Relaxed structures from a DFT study of interstitial N at the Frank partial of vacancy type in Si (Fd-3m)

They can include metastable forms and reference structures, such as a clean host or a free molecule. Learned potentials proposed many of the starting structures, and made any amorphous part.

The defect in the dipole's cell (NSi616, charge -1), relaxed in r2SCAN:
617
Lattice="21.269 -20.057 -2.2998 19.0102 20.057 1.6686 0 0 15.3992" pbc="T T T"
Si 34.022 -6.033 -0.554
Si 34.014 -3.633 -0.557
Si 29.576 -3.094 -0.561
Si 36.255 -2.783 -0.581
Si 36.24 -0.387 -0.584
Si 31.844 -7.033 -0.51
Si 22.996 -13.382 -0.354
Si 23.029 -11.029 -0.361
Si 29.714 -10.593 -0.436
Si 25.257 -10.154 -0.39
Si 25.291 -7.794 -0.393
Si 20.738 -7.296 -0.358
Si 27.48 -6.784 -0.427
Si 20.732 -4.99 -0.36
Si 27.51 -4.403 -0.42
Si 16.341 -4.17 -0.351
Si 22.933 -4.213 -0.368
Si 18.595 -1.136 -0.395
Si 18.431 -17.277 -0.317
Si 20.707 -16.523 -0.331
Si 20.74 -14.173 -0.331
Si 16.185 -13.314 -0.291
Si 16.201 -10.954 -0.288
Si 18.482 -10.338 -0.324
Si 18.499 -8.02 -0.336
Si 14.018 -6.882 -0.292
Si 14.036 -4.548 -0.332
Si 22.756 -1.933 -0.331
Si 24.865 -1.116 -0.27
Si 11.759 -9.715 -0.191
Si 11.729 -7.327 -0.161
Si 24.786 1.153 -0.217
Si 27.048 1.45 -0.154
Si 7.36 -6.053 -0.082
Si 7.394 -3.636 -0.038
Si 9.663 -2.886 -0.045
Si 0.577 0.393 0.049
Si 2.823 -0.381 0.06
Si 7.317 0.44 0.137
Si 9.551 -0.349 0.243
Si 30.508 0.472 1.059
Si 13.182 -1.368 1.268
Si 32.772 -0.413 1.333
Si 39.692 -0.379 1.326
Si 37.439 0.395 1.318
Si 30.603 2.972 1.338
Si 30.695 -6.283 1.416
Si 30.673 -3.833 1.42
Si 32.861 -2.852 1.375
Si 15.461 -1.139 1.42
Si 32.879 3.683 1.379
Si 32.922 6.091 1.418
Si 26.37 -13.254 1.543
Si 26.397 -10.878 1.531
Si 28.577 -9.876 1.493
Si 28.606 -7.486 1.492
Si 24.128 -7.131 1.54
Si 24.136 -4.801 1.549
Si 26.332 -3.848 1.534
Si 19.604 -1.922 1.54
Si 15.433 1.126 1.515
Si 28.553 7.349 1.49
Si 28.522 9.738 1.521
Si 21.86 -17.286 1.589
Si 24.119 -16.488 1.578
Si 17.315 -14.125 1.626
Si 24.142 -14.125 1.568
Si 19.594 -13.423 1.599
Si 19.624 -11.083 1.596
Si 21.878 -10.313 1.569
Si 15.107 -10.097 1.645
Si 21.901 -7.98 1.563
Si 15.106 -7.753 1.628
Si 17.395 -7.243 1.591
Si 17.417 -4.946 1.575
Si 19.635 -4.227 1.566
Si 12.967 -3.655 1.592
Si 26.12 -1.548 1.634
Si 21.744 -1.149 1.586
Si 21.656 1.152 1.617
Si 17.54 1.948 1.577
Si 23.939 4.195 1.614
Si 26.241 4.598 1.587
Si 19.559 5.005 1.643
Si 26.257 6.924 1.576
Si 21.788 8.039 1.634
Si 21.802 10.358 1.642
Si 24.083 10.981 1.606
Si 24.096 13.342 1.625
Si 12.833 -10.649 1.718
Si 23.785 1.927 1.68
Si 17.359 4.226 1.664
Si 12.777 4.418 1.736
Si 19.549 7.312 1.662
Si 14.994 7.806 1.713
Si 15.024 10.166 1.725
Si 17.252 11.043 1.69
Si 17.28 13.396 1.699
Si 19.536 14.187 1.671
Si 19.563 16.537 1.687
Si 21.837 17.292 1.672
Si 8.415 -6.998 1.826
Si 10.659 -6.369 1.789
Si 10.663 -3.951 1.837
Si 27.643 0.285 1.801
Si 12.805 6.795 1.758
Si 10.56 10.612 1.791
Si 3.978 -3.552 1.919
Si 6.249 -2.802 1.905
Si 10.694 3.145 1.934
Si 6.232 3.662 1.941
Si 6.242 6.057 1.916
Si 8.42 7.058 1.884
Si 6.199 -0.389 2.037
Si 3.963 0.408 1.993
Si 3.997 2.801 1.954
N 29.312 -0.13 2.167
Si 10.568 0.679 2.223
Si 12.608 -0.12 3.136
Si 36.29 -0.389 3.225
Si 34.04 0.405 3.212
Si 31.856 -7.052 3.319
Si 34.032 -6.044 3.285
Si 34.037 -3.647 3.279
Si 36.272 -2.785 3.257
Si 34.011 2.824 3.295
Si 36.288 3.566 3.281
Si 29.714 -10.595 3.411
Si 27.464 -6.824 3.433
Si 29.551 -3.228 3.438
Si 16.456 -1.901 3.366
Si 14.226 1.582 3.438
Si 29.619 3.946 3.35
Si 29.622 6.375 3.395
Si 31.862 7.019 3.361
Si 18.436 -17.277 3.53
Si 20.71 -16.525 3.517
Si 20.74 -14.175 3.519
Si 22.995 -13.386 3.496
Si 23.025 -11.036 3.49
Si 18.48 -10.342 3.526
Si 25.252 -10.168 3.462
Si 18.497 -8.023 3.513
Si 25.279 -7.814 3.462
Si 20.736 -7.298 3.491
Si 20.73 -4.992 3.488
Si 14.036 -4.548 3.518
Si 27.482 -4.463 3.46
Si 16.341 -4.17 3.5
Si 22.93 -4.217 3.478
Si 22.765 -1.937 3.506
Si 18.598 -1.137 3.46
Si 24.873 -1.117 3.541
Si 18.539 1.163 3.507
Si 27.297 3.703 3.501
Si 22.869 4.963 3.548
Si 25.176 7.778 3.518
Si 25.172 10.12 3.522
Si 27.447 10.671 3.461
Si 16.184 -13.324 3.56
Si 16.199 -10.961 3.562
Si 14.018 -6.882 3.558
Si 24.761 1.148 3.606
Si 20.678 1.936 3.553
Si 13.976 3.866 3.635
Si 20.652 4.242 3.563
Si 16.164 4.819 3.602
Si 16.161 7.146 3.627
Si 22.888 7.261 3.554
Si 18.387 7.995 3.595
Si 18.404 10.327 3.607
Si 20.658 11.098 3.575
Si 20.683 13.437 3.588
Si 16.131 14.14 3.627
Si 22.96 14.141 3.56
Si 16.148 16.505 3.631
Si 18.408 17.301 3.613
Si 11.76 -9.716 3.66
Si 11.729 -7.328 3.69
Si 27.006 1.431 3.717
Si 11.668 7.492 3.694
Si 11.703 9.882 3.699
Si 13.88 10.889 3.655
Si 13.903 13.268 3.656
Si 7.359 -6.053 3.768
Si 7.393 -3.635 3.811
Si 9.662 -2.886 3.804
Si 29.462 -0.819 3.766
Si 9.561 6.324 3.806
Si 2.818 -0.38 3.903
Si 0.57 0.393 3.886
Si 7.367 2.876 3.869
Si 9.549 3.893 3.853
Si 7.315 0.44 3.986
Si 9.549 -0.348 4.092
Si 13.18 -1.368 5.119
Si 32.929 -2.884 5.223
Si 33.079 -0.449 5.187
Si 39.7 -0.377 5.172
Si 30.895 0.323 5.229
Si 37.451 0.394 5.161
Si 32.887 3.65 5.243
Si 28.58 -9.887 5.348
Si 28.616 -7.502 5.347
Si 30.744 -6.371 5.278
Si 30.773 -3.974 5.283
Si 15.458 -1.139 5.27
Si 30.631 2.878 5.265
Si 32.921 6.071 5.271
Si 28.556 7.35 5.336
Si 21.862 -17.286 5.44
Si 24.12 -16.489 5.429
Si 24.142 -14.126 5.419
Si 19.598 -13.422 5.449
Si 26.371 -13.257 5.394
Si 19.624 -11.084 5.446
Si 26.398 -10.882 5.382
Si 21.876 -10.316 5.419
Si 21.894 -7.985 5.414
Si 17.398 -7.241 5.441
Si 24.119 -7.142 5.392
Si 17.42 -4.943 5.426
Si 24.116 -4.816 5.403
Si 19.639 -4.225 5.415
Si 26.296 -3.866 5.387
Si 12.966 -3.655 5.442
Si 19.621 -1.919 5.39
Si 21.766 -1.149 5.432
Si 15.432 1.127 5.368
Si 17.539 1.948 5.432
Si 26.255 4.576 5.443
Si 26.266 6.906 5.435
Si 28.523 9.737 5.367
Si 17.323 -14.124 5.477
Si 15.11 -10.095 5.494
Si 15.108 -7.75 5.477
Si 26.073 -1.572 5.473
Si 27.852 -0.022 5.497
Si 21.696 1.152 5.482
Si 23.838 1.911 5.547
Si 17.36 4.227 5.515
Si 23.952 4.183 5.464
Si 19.56 5.005 5.495
Si 19.549 7.312 5.513
Si 21.788 8.038 5.485
Si 21.801 10.357 5.493
Si 17.25 11.044 5.538
Si 24.082 10.98 5.457
Si 24.095 13.342 5.475
Si 17.278 13.397 5.545
Si 19.534 14.188 5.519
Si 19.562 16.539 5.532
Si 21.836 17.293 5.519
Si 12.838 -10.647 5.567
Si 10.658 -6.369 5.639
Si 12.774 4.421 5.585
Si 12.802 6.798 5.606
Si 14.992 7.808 5.561
Si 15.022 10.168 5.572
Si 10.565 10.6 5.628
Si 8.414 -6.998 5.675
Si 10.662 -3.95 5.687
Si 8.419 7.057 5.732
Si 3.976 -3.55 5.767
Si 6.247 -2.801 5.753
Si 3.959 0.408 5.839
Si 3.995 2.802 5.802
Si 10.693 3.146 5.784
Si 6.23 3.662 5.79
Si 6.241 6.056 5.765
Si 6.196 -0.388 5.884
Si 10.564 0.679 6.073
Si 29.75 -0.733 7.022
Si 12.605 -0.121 6.986
Si 34.046 -6.058 7.146
Si 34.065 -3.663 7.14
Si 36.296 -2.791 7.116
Si 36.379 -0.397 7.112
Si 34.17 0.4 7.103
Si 36.308 3.57 7.134
Si 31.877 -7.085 7.197
Si 29.644 -3.184 7.175
Si 16.458 -1.901 7.213
Si 34.045 2.816 7.152
Si 29.628 3.977 7.195
Si 29.625 6.396 7.241
Si 31.869 7.022 7.208
Si 23 -13.382 7.347
Si 23.03 -11.03 7.34
Si 29.717 -10.603 7.267
Si 25.259 -10.158 7.312
Si 25.293 -7.799 7.309
Si 20.736 -7.295 7.342
Si 27.482 -6.791 7.276
Si 20.73 -4.987 7.34
Si 27.525 -4.414 7.283
Si 16.342 -4.169 7.349
Si 22.929 -4.21 7.33
Si 18.602 -1.137 7.305
Si 14.22 1.583 7.287
Si 27.324 3.643 7.343
Si 27.446 10.671 7.308
Si 18.449 -17.275 7.386
Si 20.718 -16.521 7.371
Si 20.745 -14.171 7.37
Si 16.186 -13.323 7.409
Si 16.2 -10.96 7.412
Si 18.481 -10.34 7.376
Si 18.498 -8.021 7.364
Si 14.019 -6.881 7.407
Si 14.037 -4.547 7.368
Si 22.78 -1.926 7.36
Si 24.892 -1.105 7.405
Si 18.548 1.164 7.358
Si 24.931 1.161 7.44
Si 27.247 1.313 7.437
Si 20.691 1.934 7.403
Si 20.657 4.241 7.412
Si 22.876 4.957 7.393
Si 22.891 7.256 7.402
Si 25.18 7.771 7.367
Si 18.385 7.996 7.444
Si 25.173 10.116 7.372
Si 20.656 11.1 7.424
Si 20.681 13.439 7.437
Si 22.958 14.144 7.408
Si 11.76 -9.715 7.507
Si 11.73 -7.327 7.538
Si 13.974 3.868 7.483
Si 16.162 4.821 7.451
Si 16.159 7.148 7.476
Si 11.666 7.494 7.544
Si 11.702 9.883 7.549
Si 18.402 10.329 7.455
Si 13.881 10.888 7.505
Si 13.906 13.265 7.506
Si 16.133 14.139 7.476
Si 16.155 16.503 7.478
Si 18.413 17.302 7.462
Si 7.358 -6.051 7.616
Si 7.391 -3.633 7.661
Si 9.661 -2.885 7.654
Si 0.574 0.394 7.738
Si 7.365 2.876 7.718
Si 9.547 3.893 7.703
Si 9.56 6.324 7.656
Si 2.82 -0.379 7.753
Si 7.309 0.44 7.836
Si 9.545 -0.348 7.942
Si 30.817 0.329 8.879
Si 13.182 -1.369 8.967
Si 33.037 -0.429 8.994
Si 39.731 -0.379 9.041
Si 37.499 0.397 9.04
Si 30.732 -6.34 9.118
Si 30.759 -3.92 9.095
Si 32.929 -2.867 9.058
Si 15.461 -1.138 9.118
Si 30.629 2.886 9.075
Si 32.892 3.649 9.084
Si 32.923 6.07 9.117
Si 26.371 -13.256 9.245
Si 26.399 -10.88 9.232
Si 28.578 -9.88 9.196
Si 28.616 -7.491 9.192
Si 24.126 -7.133 9.238
Si 24.129 -4.805 9.244
Si 26.318 -3.855 9.219
Si 19.617 -1.918 9.238
Si 15.429 1.128 9.215
Si 28.557 7.358 9.179
Si 28.521 9.744 9.217
Si 21.863 -17.286 9.295
Si 24.121 -16.488 9.281
Si 17.322 -14.122 9.327
Si 24.143 -14.125 9.27
Si 19.598 -13.42 9.299
Si 19.626 -11.082 9.296
Si 21.879 -10.313 9.268
Si 15.109 -10.094 9.343
Si 21.9 -7.98 9.263
Si 15.108 -7.75 9.327
Si 17.397 -7.241 9.291
Si 17.419 -4.943 9.276
Si 19.637 -4.224 9.266
Si 12.966 -3.655 9.291
Si 26.09 -1.561 9.341
Si 21.761 -1.15 9.279
Si 21.744 1.151 9.314
Si 17.536 1.949 9.276
Si 23.959 4.179 9.311
Si 26.265 4.55 9.274
Si 19.559 5.006 9.341
Si 26.273 6.889 9.276
Si 21.787 8.039 9.331
Si 21.8 10.358 9.341
Si 24.08 10.984 9.303
Si 24.093 13.345 9.323
Si 12.836 -10.645 9.415
Si 23.902 1.902 9.36
Si 17.359 4.229 9.362
Si 12.773 4.422 9.434
Si 19.547 7.313 9.361
Si 14.991 7.809 9.411
Si 15.022 10.168 9.423
Si 17.25 11.045 9.388
Si 17.279 13.397 9.396
Si 19.535 14.189 9.369
Si 19.564 16.539 9.383
Si 21.837 17.294 9.369
Si 8.412 -6.993 9.524
Si 10.658 -6.367 9.488
Si 10.662 -3.949 9.536
Si 27.747 0.121 9.521
Si 12.801 6.8 9.456
Si 10.575 10.578 9.496
Si 3.974 -3.549 9.619
Si 6.246 -2.801 9.605
Si 10.692 3.146 9.633
Si 6.23 3.66 9.642
Si 6.241 6.053 9.617
Si 8.42 7.052 9.586
Si 6.192 -0.388 9.738
Si 3.952 0.407 9.695
Si 3.994 2.801 9.654
Si 10.564 0.679 9.921
Si 29.699 -0.677 10.67
Si 12.604 -0.121 10.833
Si 34.133 0.408 10.928
Si 31.868 -7.062 11.038
Si 34.042 -6.048 10.993
Si 34.055 -3.651 10.983
Si 29.593 -3.146 10.986
Si 36.289 -2.787 10.964
Si 36.353 -0.393 10.952
Si 34.038 2.822 10.999
Si 36.305 3.571 10.983
Si 29.626 3.982 11.019
Si 29.716 -10.595 11.115
Si 27.479 -6.791 11.124
Si 27.508 -4.414 11.129
Si 16.459 -1.899 11.062
Si 14.218 1.583 11.134
Si 29.624 6.4 11.08
Si 31.869 7.024 11.053
Si 18.436 -17.277 11.237
Si 20.71 -16.524 11.221
Si 20.741 -14.173 11.221
Si 22.997 -13.383 11.197
Si 23.029 -11.03 11.189
Si 18.482 -10.339 11.225
Si 25.257 -10.157 11.161
Si 18.499 -8.021 11.213
Si 25.29 -7.797 11.157
Si 20.737 -7.296 11.191
Si 20.732 -4.989 11.188
Si 14.037 -4.546 11.218
Si 16.343 -4.168 11.199
Si 22.933 -4.212 11.176
Si 22.761 -1.932 11.211
Si 18.603 -1.136 11.154
Si 18.558 1.164 11.192
Si 20.704 1.934 11.226
Si 27.32 3.674 11.208
Si 22.873 4.957 11.235
Si 22.89 7.257 11.246
Si 25.177 7.775 11.202
Si 25.172 10.12 11.214
Si 27.444 10.679 11.155
Si 16.184 -13.32 11.257
Si 16.2 -10.958 11.261
Si 14.019 -6.879 11.257
Si 24.87 -1.114 11.258
Si 24.853 1.153 11.329
Si 13.973 3.869 11.333
Si 20.655 4.241 11.256
Si 16.162 4.822 11.3
Si 16.158 7.149 11.327
Si 18.384 7.998 11.293
Si 18.401 10.331 11.306
Si 20.656 11.101 11.273
Si 20.68 13.44 11.288
Si 16.14 14.135 11.332
Si 22.957 14.145 11.259
Si 16.165 16.498 11.337
Si 18.421 17.301 11.318
Si 11.76 -9.711 11.356
Si 11.73 -7.324 11.388
Si 27.135 1.369 11.41
Si 11.67 7.485 11.402
Si 11.71 9.871 11.412
Si 13.886 10.883 11.361
Si 13.915 13.259 11.365
Si 7.359 -6.052 11.468
Si 7.392 -3.635 11.511
Si 9.662 -2.886 11.504
Si 9.561 6.321 11.509
Si 2.819 -0.38 11.618
Si 0.572 0.393 11.612
Si 7.366 2.875 11.569
Si 9.549 3.891 11.555
Si 7.313 0.439 11.686
Si 9.548 -0.348 11.792
Si 30.728 0.387 12.604
Si 13.181 -1.369 12.815
Si 32.955 -0.414 12.795
Si 30.725 -3.874 12.93
Si 32.905 -2.855 12.897
Si 39.689 -0.377 12.902
Si 37.433 0.395 12.906
Si 30.613 2.926 12.909
Si 32.884 3.662 12.929
Si 28.578 -9.875 13.044
Si 28.614 -7.484 13.039
Si 30.719 -6.309 12.956
Si 15.459 -1.138 12.965
Si 32.92 6.08 12.966
Si 28.55 7.37 13.02
Si 21.862 -17.286 13.143
Si 24.12 -16.487 13.13
Si 24.143 -14.124 13.119
Si 19.592 -13.423 13.149
Si 26.371 -13.253 13.093
Si 19.623 -11.083 13.145
Si 26.398 -10.876 13.081
Si 21.877 -10.314 13.118
Si 21.898 -7.981 13.112
Si 17.398 -7.24 13.141
Si 24.124 -7.133 13.088
Si 17.421 -4.942 13.125
Si 24.125 -4.804 13.095
Si 19.64 -4.225 13.116
Si 26.312 -3.85 13.072
Si 12.966 -3.655 13.141
Si 19.614 -1.919 13.09
Si 21.757 -1.148 13.135
Si 15.432 1.127 13.056
Si 17.54 1.949 13.112
Si 26.242 4.589 13.121
Si 26.26 6.918 13.12
Si 28.52 9.752 13.061
Si 17.313 -14.125 13.177
Si 15.11 -10.091 13.193
Si 15.109 -7.748 13.177
Si 26.057 -1.56 13.198
Si 21.692 1.153 13.167
Si 23.832 1.917 13.229
Si 17.36 4.227 13.21
Si 23.942 4.19 13.162
Si 19.56 5.006 13.188
Si 19.548 7.313 13.208
Si 21.787 8.039 13.177
Si 21.801 10.358 13.188
Si 17.252 11.044 13.242
Si 24.082 10.983 13.15
Si 24.094 13.345 13.172
Si 19.536 14.188 13.224
Si 19.563 16.539 13.241
Si 21.836 17.293 13.224
Si 12.837 -10.64 13.264
Si 10.658 -6.369 13.338
Si 12.775 4.419 13.288
Si 12.804 6.796 13.313
Si 14.993 7.807 13.265
Si 15.024 10.168 13.28
Si 10.571 10.594 13.342
Si 17.28 13.397 13.253
Si 8.414 -6.998 13.376
Si 10.662 -3.95 13.386
Si 27.663 0.162 13.423
Si 8.421 7.057 13.435
Si 3.978 -3.552 13.47
Si 6.249 -2.802 13.455
Si 3.964 0.408 13.547
Si 3.997 2.802 13.505
Si 10.694 3.144 13.485
Si 6.232 3.662 13.492
Si 6.242 6.056 13.467
Si 6.2 -0.389 13.589
Si 10.568 0.679 13.773
Si 29.668 -0.61 14.439
Si 12.61 -0.12 14.684
Si 33.964 0.405 14.81
Si 36.289 3.566 14.832
Si 16.453 -1.901 14.911
Si 34.01 2.827 14.85
Si 29.609 4.023 14.859
Si 29.615 6.424 14.922
Si 31.866 7.031 14.904
Si 18.529 1.164 15.043
Si 14.229 1.581 14.983
Si 27.301 3.733 15.048
Si 27.446 10.671 15.01
Si 20.667 1.937 15.081
Si 20.649 4.243 15.108
Si 16.165 4.818 15.15
Si 22.866 4.966 15.091
Si 22.886 7.264 15.098
Si 25.173 7.784 15.057
Si 18.388 7.994 15.144
Si 25.171 10.125 15.065
Si 20.659 11.098 15.124
Si 20.684 13.437 15.139
Si 22.96 14.142 15.109
Si 13.977 3.864 15.184
Si 16.162 7.145 15.177
Si 18.405 10.327 15.157
Si 13.88 10.891 15.212
Si 13.902 13.27 15.218
Si 16.131 14.141 15.184
Si 16.147 16.505 15.193
Si 18.408 17.302 15.172
Si 11.668 7.494 15.252
Si 11.702 9.885 15.261
Si 7.368 2.876 15.419
Si 9.55 3.893 15.404
Si 9.562 6.324 15.358
